1. an S vacancy with added 2 H near the interface of amorphous SiO2 on monolayer MoS2, 1.5 Å into the monolayer MoS2 from interface 1: TASK (remark: one site in one model; shallow levels aren't counted) stable charge with the Fermi level at the VBM of monolayer MoS2 2 e, stable charge with the Fermi level at the CBM of monolayer MoS2 -1 e
2. an O vacancy with added 2 H near the interface of amorphous Al2O3 on monolayer MoS2, 1.5 Å into the amorphous Al2O3 from interface 1: TASK (remark: one site in one model; shallow levels aren't counted; the passivant doesn't stay bonded at the defect; includes a wider rearrangement of the stack; the defect moves or rebonds away from this site) stable charge with the Fermi level at the VBM of monolayer MoS2 4 e, stable charge with the Fermi level at the CBM of monolayer MoS2 0.00 e
3. S_O near the a-HfO2/monolayer MoS2 interface, at a depth of 1.4 Å in amorphous HfO2 from interface 2, 3-fold coordinated by Hf: HISS (remark: one site in one model; shallow levels aren't counted; includes a wider rearrangement of the stack; a more oxidized form may be more stable; its depth differs with its charge) stable charge with the Fermi level at the VBM of monolayer MoS2 6 e, stable charge with the Fermi level at the CBM of monolayer MoS2 0.00 e